DFT results

When tetragonal NdBi$_2$O$_4$I (P4/mmm, No. 123) is calculated with r²SCAN, the highest polar longitudinal frequency is 511 cm-1.

We ran r2SCAN and r2SCAN+rVV10 on monoclinic LaYIn$_2$Se$_4$ (P2/m, No. 10) and found that its highest polar longitudinal frequency is 209 cm-1.